Q: What does optB86b-vdW give for WSe$_2$ (3 layers, stacking AbA/BaB/AbA) (stacking sequence read from the bottom up, capital letters denote anions) (remark: not checked against measurements)?
A: The E$_v$ vs. top-surface vacuum level is -5.105 eV and the conduction band edge with respect to the vacuum level above the slab is -3.940 eV.

Q: What does DFT-LDA give for an antiparallel bilayer of boron phosphide on MoS2 in AbA Ba stacking (sites lettered from the bottom, anions in capitals, strained to a common lattice) (remark: not checked against measurements)?
A: The E$_v$ vs. top-surface vacuum level is -5.291 eV and the conduction band edge with respect to the vacuum level above the slab is -4.486 eV.

Q: What does r2SCAN+rVV10 give for a 5-layer stack of BN in Ab Bc Ca Ab Ba stacking (stacking sequence read from the bottom up, capital letters denote anions) (remark: not checked against measurements)?
A: The valence band edge E$_v$(K) relative to the vacuum above the top surface is -5.725 eV, the fraction of the VBM state localized on layer 1 from the bottom is 100 %, the fraction of the VBM state localized on layer 2 from the bottom is 0.00 %, the fraction of the VBM state localized on layer 3 from the bottom is 0.00 %, the fraction of the VBM state localized on layer 4 from the bottom is 0.00 % and the fraction of the VBM state localized on layer 5 from the bottom is 0.00 %.

Task: estimate the rev-vdW-DF2 with spin-orbit coupling result for a 4-layer stack of InSe in AbbA CaaC AbbA BccB stacking (sites lettered from the bottom, anions in capitals) (remark: not checked against measurements).
Answer: valence band maximum with respect to the top-side vacuum level, at 0.15 of the Γ→K distance -5.608 eV, fraction of the VBM state localized on layer 1 from the bottom 15 %, fraction of the VBM state localized on layer 2 from the bottom 34 %, fraction of the VBM state localized on layer 3 from the bottom 35 %, fraction of the VBM state localized on layer 4 from the bottom 16 % and conduction band minimum at Γ relative to the top vacuum level -5.025 eV

Q: What does HSE06 on r2SCAN+rVV10 geometries give for a bilayer of PtSSe (S-Pt-Se from the bottom) on H-MoTe2 in AbA CbA stacking (stacking listed bottom to top, anions in uppercase, layers strained to a common in-plane lattice constant) (remark: not checked against measurements)?
A: The valence band edge E$_v$(K) relative to the vacuum above the top surface is -4.777 eV, the fraction of the VBM state localized on layer 1 from the bottom is 98 %, the fraction of the VBM state localized on layer 2 from the bottom is 2 %, the vacuum-aligned CBM at fractional position 0.77 along Γ→K (top-side vacuum reference) is -3.882 eV, the layer 1 character of the conduction-band minimum (bottom layer = 1) is 8 % and the layer 2 character of the conduction-band minimum (bottom layer = 1) is 92 %.

Task: estimate the DFT-LDA result for a monolayer of HfS$_2$ stacked on an identically oriented ZrS$_2$ monolayer in the AbC AbC arrangement (stacking listed bottom to top, anions in uppercase, layers strained to a common in-plane lattice constant) (remark: not checked against measurements).
Answer: E$_v$ vs. top-surface vacuum level -6.393 eV and conduction band edge with respect to the vacuum level above the slab -5.567 eV

Q: What does optB86b-vdW give for bilayer MoSSe with the S–S interface (Se–Mo–S/S–Mo–Se) and AbA BcB stacking (stacking sequence read from the bottom up, capital letters denote anions) (remark: not checked against measurements)?
A: The E$_v$ vs. top-surface vacuum level is -4.848 eV and the conduction band edge with respect to the vacuum level above the slab is -3.907 eV.

Q: What does rev-vdW-DF2 with spin-orbit coupling give for a bilayer of WSSe (Se-W-S from the bottom) on MoSe2 in AbA CaC stacking (sites lettered from the bottom, anions in capitals, strained to a common lattice) (remark: not checked against measurements)?
A: The valence band edge E$_v$(K) relative to the vacuum above the top surface is -5.829 eV, the fraction of the VBM state localized on layer 1 from the bottom is 0.00 %, the fraction of the VBM state localized on layer 2 from the bottom is 100 %, the vacuum-aligned CBM at fractional position 0.55 along Γ→K (top-side vacuum reference) is -4.713 eV, the layer 1 character of the conduction-band minimum (bottom layer = 1) is 72 % and the layer 2 character of the conduction-band minimum (bottom layer = 1) is 28 %.

Q: What does rev-vdW-DF2 give for an R-type WS$_2$/MoS$_2$ heterobilayer (WS$_2$ on top) with AbA BcB stacking (stacking listed bottom to top, anions in uppercase, layers strained to a common in-plane lattice constant) (remark: not checked against measurements)?
A: The E$_v$ vs. top-surface vacuum level is -5.633 eV and the conduction band edge with respect to the vacuum level above the slab is -4.451 eV.

Task: estimate the DFT-LDA result for a stack of α-In2Se3-type In2S3 (fourfold side down), α-In2Se3-type In2S3 (fourfold side up) and α-In2Se3-type In2S3 (fourfold side down) (bottom to top) in AbBcA BaCcB CaAbC stacking (stacking sequence read from the bottom up, capital letters denote anions) (remark: not checked against measurements).
Answer: E$_v$ vs. top-surface vacuum level -7.000 eV and conduction band edge with respect to the vacuum level above the slab -6.270 eV

Task: estimate the r2SCAN+rVV10 result for an antiparallel bilayer of GaSe in AbbA CbbC stacking (stacking sequence read from the bottom up, capital letters denote anions) (remark: not checked against measurements).
Answer: valence band maximum with respect to the top-side vacuum level, at 0.14 of the Γ→K distance -5.724 eV, fraction of the VBM state localized on layer 1 from the bottom 50 %, fraction of the VBM state localized on layer 2 from the bottom 50 %, conduction band minimum at Γ relative to the top vacuum level -3.689 eV, layer 1 character of the conduction-band minimum (bottom layer = 1) 50 % and layer 2 character of the conduction-band minimum (bottom layer = 1) 50 %

Task: estimate the rev-vdW-DF2 result for 5L MoS$_2$ (AbA BcB AbA CaC AbA) (stacking sequence read from the bottom up, capital letters denote anions) (remark: not checked against measurements).
Answer: E$_v$ vs. top-surface vacuum level -5.512 eV and conduction band edge with respect to the vacuum level above the slab -4.582 eV